r²SCAN+U run on KRuO3 in Pm-3m finished: cell volume per atom = 11.8 Å3/atom